Simulation summary

Q: What does r2SCAN ΔSCF on r2SCAN+rVV10 geometries give for a C atom (in a molecule with no bond to the surface; bonded to H and 2 C; one of 5 alike) of intact adsorbed benzaldehyde on hydroxylated α-Al2O3(0001) slab carrying 15.3 bridging OH groups per square nanometer of surface (adsorbed at a surface density of 0.73 × 10¹⁴ per cm²) (remark: its lab check passed, but had no case like this; less sure, as electrons probably drifted into a level that the hole pulls down)?
A: The C 1s core-level binding energy (CLBE, from the surface's pre-adsorption vacuum level, aligned to one measured peak) is 289.60 eV.

Q: What does PBEsol ΔSCF on r2SCAN+rVV10 geometries give for a C atom (in a molecule with no bond to the surface; bonded to 2 O and C) of intact adsorbed EtCOOH on α-cristobalite SiO2(101) slab terminated by 2.4 Me3SiO and 2.4 OH groups per nm² of surface (adsorbed at a surface density of 0.61 × 10¹⁴ per cm²) (remark: its lab check passed, but had no case like this; one of several forms of this termination; at best metastable, as a reacted form is lower; less sure, as electrons probably drifted into a level that the hole pulls down)?
A: The C 1s core-level binding energy (CLBE, from the surface's pre-adsorption vacuum level, aligned to one measured peak) is 293.80 eV.

Q: What does HSE06 ΔSCF on r2SCAN+rVV10 geometries give for a C atom (bonded to H, 2 C and Ru, and to Hf of the surface; one of 2 alike) of intact adsorbed RuCp2 on bare monoclinic HfO2(001) (coverage 0.95 per nm²) (remark: its lab check passed, but had no case like this; the surface is metastable, as it has a lower form; a bond of the surface opens)?
A: The C 1s core-level binding energy (CLBE, from the surface's pre-adsorption vacuum level, aligned to one measured peak) is 290.83 eV.

Task: estimate the r2SCAN ΔSCF on r2SCAN+rVV10 geometries result for a C atom (in C8H20N2Si; bonded to 3 H and C; C-C 1.53 Å; one of 5 alike) of reacted SiH2(NHtBu)2 (split into C8H20N2Si (on O and Ru) and 2 × H (on Ru)) on Ru(0001), with a quarter layer of O in hcp hollows (2×2) (coverage 0.57 per nm²) (remark: its lab check passed, but had no case like this; other products may be lower).
Answer: C 1s BE (vs. EF, one-point calibration to experiment) 284.50 eV